Simulation summary

We ran r²SCAN on an O atom (bonded to 1 In and 3 Zn; 2.94 Å from the defect) at an O vacancy with one H 3.7 Å away (charge -1; as H on metal; the missing O was bonded to 2 In and 2 Zn; the metals nearest to the vacant site are Zn at 1.8 Å, In at 2.0 Å, Zn at 2.3 Å, In at 2.7 Å and In at 3.4 Å) in amorphous indium gallium zinc oxide with an atomic ratio of In:Ga:Zn = 5:1:6 (remark: not checked against measurements; a learned potential made the glass; it may ionize in a larger cell; metals trap two of the electrons, and in HSE06 such forms are almost never as stable as charge +1; without the cell's charged background, about 0.2 eV higher per unit of positive charge; with the core hole its sign may differ) and found that its initial-state ΔBE(O 1s) vs. the O mean in the defect-free film is -0.34 eV and its initial-state O 1s core-level binding energy shift relative to the same atom in the defect-free structure is -0.47 eV.

When an O atom (bonded to 3 In and 1 Zn; 2.77 Å from the defect) at interstitial H (charge -1; as H on metal; nearest metals Zn at 1.6 Å, In at 1.9 Å, Zn at 2.2 Å, Zn at 3.1 Å and In at 3.2 Å) in amorphous ternary oxide containing indium and zinc in a mole ratio of 1 to 5 is calculated with r²SCAN (remark: not checked against measurements; a learned potential made the glass; usually not the lowest form at this charge; includes a lasting rearrangement of the glass; without the cell's charged background, about 0.2 eV higher per unit of positive charge; with the core hole its sign may differ), the initial-state ΔBE(O 1s) vs. the O mean in the defect-free film is 0.01 eV and the initial-state O 1s core-level binding energy shift relative to the same atom in the defect-free structure is 0.12 eV.

When an O atom (bonded to 1 In, 1 Ga and 1 Zn; to 1 In, 2 Ga and 1 Zn without the defect; 3.85 Å from the defect) at interstitial H (charge -1; as a hydroxyl; nearest metals Ga at 2.5 Å, In at 2.7 Å, In at 2.8 Å, In at 3.2 Å and Ga at 3.2 Å) in amorphous In-Ga-Zn oxide (In:Ga:Zn = 1:4:1) is calculated with r²SCAN (remark: not checked against measurements; a learned potential made the glass; metals trap two of the electrons, and in HSE06 such forms are almost never as stable as charge +1; without the cell's charged background, about 0.2 eV higher per unit of positive charge; with the core hole its sign may differ), the initial-state ΔBE(O 1s) vs. the O mean in the defect-free film is -0.44 eV and the initial-state O 1s core-level binding energy shift relative to the same atom in the defect-free structure is -0.41 eV.

When an O atom (bonded to 1 In, 1 Ga and 2 Zn; 3.98 Å from the defect) at an O vacancy with one H 2.3 Å away (charge -1; as H on metal; the missing O was bonded to 3 In and 1 Ga; the metals nearest to the vacant site are In at 1.9 Å, In at 1.9 Å, Ga at 2.1 Å, In at 2.6 Å and Ga at 3.6 Å) in InGaZnO<sub>4</sub> in the amorphous state is calculated with r²SCAN (remark: not checked against measurements; a learned potential made the glass; it may ionize in a larger cell; metals trap two of the electrons, and in HSE06 such forms are almost never as stable as charge +1; without the cell's charged background, about 0.2 eV higher per unit of positive charge; with the core hole its sign may differ), the initial-state ΔBE(O 1s) vs. the O mean in the defect-free film is 0.04 eV and the initial-state O 1s core-level binding energy shift relative to the same atom in the defect-free structure is 0.04 eV.

We ran r²SCAN on an O atom (neighbours Ga at 1.84 Å (which has 4 O), Zn at 1.99 Å (5 O), Zn at 1.99 Å (4 O), Zn at 2.11 Å (5 O)) in amorphous ternary oxide containing gallium and zinc in a mole ratio of 1 to 5 (defect-free, quenched sample 3) (remark: not checked against measurements; a learned potential made the glass) and found that its initial-state ΔBE(O 1s) vs. the O mean in the defect-free film is 0.22 eV.

We ran r²SCAN on an O atom (bonded to 2 In and 2 Zn; 3.14 Å from the defect) at an O vacancy holding one H (charge +1; as H on metal; the missing O was bonded to 2 In and 2 Zn; nearest metals Zn at 2.2 Å, Zn at 2.3 Å, In at 2.3 Å, In at 2.6 Å and In at 3.0 Å) in amorphous ternary oxide containing indium and zinc in a mole ratio of 2 to 1 (remark: not checked against measurements; a learned potential made the glass; without the cell's charged background, about 0.2 eV higher per unit of positive charge; with the core hole its sign may differ) and found that its initial-state ΔBE(O 1s) vs. the O mean in the defect-free film is -0.05 eV and its initial-state O 1s core-level binding energy shift relative to the same atom in the defect-free structure is 0.03 eV.

We ran r²SCAN on an O atom (bonded to 3 In and 1 Zn; 2.86 Å from the defect) at interstitial H (charge -1; as H on metal; nearest metals Zn at 1.7 Å, In at 1.9 Å, In at 2.3 Å, In at 3.1 Å and In at 3.4 Å) in amorphous ternary oxide containing indium and zinc in a mole ratio of 5 to 1 (remark: not checked against measurements; a learned potential made the glass; usually not the lowest form at this charge; without the cell's charged background, about 0.2 eV higher per unit of positive charge; with the core hole its sign may differ) and found that its initial-state ΔBE(O 1s) vs. the O mean in the defect-free film is 0.04 eV and its initial-state O 1s core-level binding energy shift relative to the same atom in the defect-free structure is -0.08 eV.

When an O atom (bonded to 2 Ga and 2 Zn; 3.05 Å from the defect) at an O vacancy (charge 0; the missing O was bonded to 1 Ga and 2 Zn; nearest metals Ga at 1.4 Å, Zn at 1.5 Å, Zn at 1.8 Å, Ga at 3.3 Å and Ga at 3.4 Å) in amorphous ternary oxide containing gallium and zinc in a mole ratio of 1 to 1 is calculated with r²SCAN (remark: not checked against measurements; a learned potential made the glass; with the core hole its sign may differ), the initial-state ΔBE(O 1s) vs. the O mean in the defect-free film is 0.49 eV and the initial-state O 1s core-level binding energy shift relative to the same atom in the defect-free structure is -0.14 eV.

We ran r²SCAN on an O atom (bonded to 1 Ga and 2 Zn; 2.54 Å from the defect) at an O vacancy holding two H (charge 0; as two H on metals; the missing O was bonded to 1 Ga and 3 Zn; nearest metals Ga at 1.7 Å, Zn at 2.2 Å, Zn at 2.4 Å, Zn at 2.5 Å and Zn at 3.3 Å) in amorphous ternary oxide containing gallium and zinc in a mole ratio of 1 to 2 (remark: not checked against measurements; a learned potential made the glass; includes a lasting rearrangement of the glass; with the core hole its sign may differ) and found that its initial-state ΔBE(O 1s) vs. the O mean in the defect-free film is -0.13 eV and its initial-state O 1s core-level binding energy shift relative to the same atom in the defect-free structure is -0.02 eV.

When an O atom (bonded to 3 Ga; 3.44 Å from the defect) at interstitial H (charge +1; as a hydroxyl; nearest metals Ga at 2.4 Å, Ga at 2.5 Å, Ga at 2.9 Å, Ga at 3.1 Å and Zn at 3.3 Å) in amorphous ternary oxide containing gallium and zinc in a mole ratio of 5 to 1 is calculated with r²SCAN (remark: not checked against measurements; a learned potential made the glass; without the cell's charged background, about 0.2 eV higher per unit of positive charge; with the core hole its sign may differ), the initial-state ΔBE(O 1s) vs. the O mean in the defect-free film is 0.60 eV and the initial-state O 1s core-level binding energy shift relative to the same atom in the defect-free structure is 0.00 eV.

We ran r²SCAN on an O atom (bonded to 1 In and 2 Ga; 3.55 Å from the defect) at interstitial H (charge +1; as a hydroxyl; nearest metals Ga at 2.5 Å, Ga at 2.6 Å, In at 2.8 Å, Ga at 2.8 Å and In at 2.9 Å) in amorphous ternary oxide containing indium and gallium in a mole ratio of 1 to 5 (remark: not checked against measurements; a learned potential made the glass; without the cell's charged background, about 0.2 eV higher per unit of positive charge; with the core hole its sign may differ) and found that its initial-state ΔBE(O 1s) vs. the O mean in the defect-free film is 0.22 eV and its initial-state O 1s core-level binding energy shift relative to the same atom in the defect-free structure is 0.08 eV.

When an O atom (bonded to 1 In and 2 Ga; 3.97 Å from the defect) at interstitial H (charge +1; as a hydroxyl; nearest metals Ga at 2.5 Å, In at 2.7 Å, Zn at 2.8 Å, Ga at 3.1 Å and In at 3.1 Å) in amorphous In-Ga-Zn oxide (In:Ga:Zn = 3:2:1) is calculated with r²SCAN (remark: not checked against measurements; a learned potential made the glass; includes a lasting rearrangement of the glass; without the cell's charged background, about 0.2 eV higher per unit of positive charge; with the core hole its sign may differ), the initial-state ΔBE(O 1s) vs. the O mean in the defect-free film is 0.17 eV and the initial-state O 1s core-level binding energy shift relative to the same atom in the defect-free structure is 0.21 eV.

When an O atom (bonded to 3 In; 3.47 Å from the defect) at interstitial H (charge -1; as a hydroxyl; nearest metals In at 2.6 Å, In at 2.7 Å, In at 2.9 Å, In at 3.2 Å and In at 3.2 Å) in In<sub>2</sub>O<sub>3</sub> in the amorphous state is calculated with r²SCAN (remark: not checked against measurements; a learned potential made the glass; metals trap two of the electrons, and in HSE06 such forms are almost never as stable as charge +1; includes a lasting rearrangement of the glass; without the cell's charged background, about 0.2 eV higher per unit of positive charge; with the core hole its sign may differ), the initial-state ΔBE(O 1s) vs. the O mean in the defect-free film is -0.18 eV and the initial-state O 1s core-level binding energy shift relative to the same atom in the defect-free structure is 0.06 eV.

When an O atom (bonded to 1 In and 2 Ga; 3.14 Å from the defect) at interstitial H (charge +1; as a hydroxyl; nearest metals Ga at 2.6 Å, Ga at 2.6 Å, Ga at 2.7 Å, Ga at 3.1 Å and In at 3.3 Å) in amorphous ternary oxide containing indium and gallium in a mole ratio of 1 to 2 is calculated with r²SCAN (remark: not checked against measurements; a learned potential made the glass; includes a lasting rearrangement of the glass; without the cell's charged background, about 0.2 eV higher per unit of positive charge; with the core hole its sign may differ), the initial-state ΔBE(O 1s) vs. the O mean in the defect-free film is -0.60 eV and the initial-state O 1s core-level binding energy shift relative to the same atom in the defect-free structure is 0.26 eV.

We ran r²SCAN on an O atom (bonded to 2 Ga and 1 Zn; 3.79 Å from the defect) at an O vacancy (charge +2; the missing O was bonded to 2 Ga and 1 Zn; nearest metals Ga at 1.9 Å, Zn at 2.6 Å, Ga at 2.6 Å, Ga at 3.3 Å and Zn at 3.4 Å) in amorphous In-Ga-Zn oxide (In:Ga:Zn = 1:3:2) (remark: not checked against measurements; a learned potential made the glass; without the cell's charged background, about 0.2 eV higher per unit of positive charge; with the core hole its sign may differ) and found that its initial-state ΔBE(O 1s) vs. the O mean in the defect-free film is 0.06 eV and its initial-state O 1s core-level binding energy shift relative to the same atom in the defect-free structure is 0.11 eV.

When an O atom (bonded to 2 Ga and 1 Zn; 3.64 Å from the defect) at interstitial H (charge +1; as a hydroxyl; nearest metals Ga at 2.5 Å, Zn at 2.6 Å, Ga at 3.2 Å, Zn at 3.3 Å and Ga at 3.3 Å) in amorphous ternary oxide containing gallium and zinc in a mole ratio of 2 to 1 is calculated with r²SCAN (remark: not checked against measurements; a learned potential made the glass; includes a lasting rearrangement of the glass; without the cell's charged background, about 0.2 eV higher per unit of positive charge; with the core hole its sign may differ), the initial-state ΔBE(O 1s) vs. the O mean in the defect-free film is 0.06 eV and the initial-state O 1s core-level binding energy shift relative to the same atom in the defect-free structure is 0.18 eV.

We ran r²SCAN on an O atom (bonded to 3 In; 2.98 Å from the defect) at an O vacancy holding two H (charge +2; as one H on metal and a hydroxyl; the missing O was bonded to 2 In and 2 Zn; nearest metals Zn at 1.9 Å, In at 2.4 Å, Zn at 2.7 Å, In at 2.7 Å and Zn at 3.1 Å) in amorphous ternary oxide containing indium and zinc in a mole ratio of 1 to 2 (remark: not checked against measurements; a learned potential made the glass; without the cell's charged background, about 0.2 eV higher per unit of positive charge; with the core hole its sign may differ) and found that its initial-state ΔBE(O 1s) vs. the O mean in the defect-free film is -0.38 eV and its initial-state O 1s core-level binding energy shift relative to the same atom in the defect-free structure is 0.10 eV.

We ran r²SCAN on an O atom (bonded to 3 In; 3.61 Å from the defect) at an O vacancy holding two H (charge +2; as one H on metal and a hydroxyl; the missing O was bonded to 3 In and 1 Zn; nearest metals In at 2.1 Å, In at 2.2 Å, Zn at 2.7 Å, In at 2.7 Å and Zn at 2.9 Å) in amorphous indium gallium zinc oxide with an atomic ratio of In:Ga:Zn = 3:1:1 (remark: not checked against measurements; a learned potential made the glass; without the cell's charged background, about 0.2 eV higher per unit of positive charge; with the core hole its sign may differ) and found that its initial-state ΔBE(O 1s) vs. the O mean in the defect-free film is 0.06 eV and its initial-state O 1s core-level binding energy shift relative to the same atom in the defect-free structure is 0.39 eV.

When an O atom (bonded to 1 In, 1 Ga and 2 Zn; 2.84 Å from the defect) at an O vacancy (charge 0; the missing O was bonded to 1 Ga and 3 Zn; nearest metals Zn at 1.2 Å, Ga at 1.9 Å, Zn at 2.3 Å, Zn at 2.6 Å and Zn at 3.6 Å) in amorphous indium gallium zinc oxide with an atomic ratio of In:Ga:Zn = 2:1:2 is calculated with r²SCAN (remark: not checked against measurements; a learned potential made the glass; with the core hole its sign may differ), the initial-state ΔBE(O 1s) vs. the O mean in the defect-free film is -0.14 eV and the initial-state O 1s core-level binding energy shift relative to the same atom in the defect-free structure is 0.35 eV.

When an O atom (bonded to 4 In; 2.82 Å from the defect) at an O vacancy (charge +2; the missing O was bonded to 4 In; nearest metals In at 2.3 Å, In at 2.5 Å, In at 2.5 Å, In at 3.1 Å and In at 3.6 Å) in amorphous In-Ga-Zn oxide (In:Ga:Zn = 10:1:1) is calculated with r²SCAN (remark: not checked against measurements; a learned potential made the glass; without the cell's charged background, about 0.2 eV higher per unit of positive charge; with the core hole its sign may differ), the initial-state ΔBE(O 1s) vs. the O mean in the defect-free film is -0.02 eV and the initial-state O 1s core-level binding energy shift relative to the same atom in the defect-free structure is 0.18 eV.

We ran r²SCAN on an O atom (bonded to 1 In and 2 Ga; 3.56 Å from the defect) at an O vacancy (charge 0; the missing O was bonded to 1 In and 2 Ga; nearest metals Ga at 1.5 Å, In at 1.6 Å, Ga at 2.6 Å, Ga at 3.3 Å and In at 3.4 Å) in amorphous ternary oxide containing indium and gallium in a mole ratio of 1 to 1 (remark: not checked against measurements; a learned potential made the glass; with the core hole its sign may differ) and found that its initial-state ΔBE(O 1s) vs. the O mean in the defect-free film is 0.20 eV and its initial-state O 1s core-level binding energy shift relative to the same atom in the defect-free structure is 0.04 eV.

When an O atom (bonded to 2 In and 1 Ga; to 2 In and 2 Ga without the defect; 3.19 Å from the defect) at an O vacancy holding two H (charge +2; as one H on metal and a hydroxyl; the missing O was bonded to 2 In and 1 Ga; nearest metals Ga at 1.9 Å, In at 2.2 Å, In at 2.2 Å, In at 3.4 Å and In at 3.7 Å) in amorphous ternary oxide containing indium and gallium in a mole ratio of 2 to 1 is calculated with r²SCAN (remark: not checked against measurements; a learned potential made the glass; without the cell's charged background, about 0.2 eV higher per unit of positive charge; with the core hole its sign may differ), the initial-state ΔBE(O 1s) vs. the O mean in the defect-free film is 0.25 eV and the initial-state O 1s core-level binding energy shift relative to the same atom in the defect-free structure is 0.12 eV.

We ran r²SCAN on an O atom (neighbours Zn at 1.97 Å (which has 4 O), Zn at 1.98 Å (3 O), Zn at 2.07 Å (4 O), In at 2.31 Å (5 O); 2.62 Å from the defect) at an O vacancy holding one H (charge +1; as H on metal; the missing O was bonded to 2 In and 2 Zn; nearest metals Zn at 1.9 Å, Zn at 2.2 Å, In at 2.4 Å, In at 2.4 Å and Zn at 3.1 Å) in amorphous ternary oxide containing indium and zinc in a mole ratio of 1 to 3 (remark: not checked against measurements; a learned potential made the glass; without the cell's charged background, about 0.2 eV higher per unit of positive charge; with the core hole its sign may differ) and found that its initial-state ΔBE(O 1s) vs. the O mean in the defect-free film is 0.58 eV and its initial-state O 1s core-level binding energy shift relative to the same atom in the defect-free structure is 0.39 eV.

When an O atom (bonded to 2 In and 1 Ga; 3.79 Å from the defect) at an O vacancy with one H 3.7 Å away (charge +1; as H on metal; the missing O was bonded to 3 In and 1 Zn; the metals nearest to the vacant site are Zn at 1.6 Å, In at 2.1 Å, In at 2.6 Å, Zn at 3.0 Å and In at 3.0 Å) in amorphous indium gallium zinc oxide with an atomic ratio of In:Ga:Zn = 5:1:3 is calculated with r²SCAN (remark: not checked against measurements; a learned potential made the glass; without the cell's charged background, about 0.2 eV higher per unit of positive charge; with the core hole its sign may differ), the initial-state ΔBE(O 1s) vs. the O mean in the defect-free film is -0.15 eV and the initial-state O 1s core-level binding energy shift relative to the same atom in the defect-free structure is 0.09 eV.